Simulation summary

Task: estimate the transition-state theory on optB88-vdW//r2SCAN+rVV10 result for the reaction [C6H4N3]* + RuO4 → [C6H4N3]O2RuO2* at a full inhibitor layer of benzotriazole (bound by benzotriazole + OH* → C6H4N3* + H2O; 2.1 per nm²) on OH-terminated amorphous SiO2 (4.1 OH nm⁻²) (1.45 nm² cell, gas at 10 Pa) (remark: not checked against measurements; one patch of a glass that a learned potential made; the slab has a lower form; with estimated vibrations).
Answer: Arrhenius activation energy for reaction from the adsorbed state (250 °C) 0.75 eV, log10 of the first-order rate constant for reaction of the adsorbed species, in s⁻¹, at 250 °C 4.8, log10(k_−1/s⁻¹) for the reverse step at 250 °C 5.3 and base-10 logarithm of the per-site forward rate in s⁻¹ at 250 °C, assuming no reverse reaction -0.4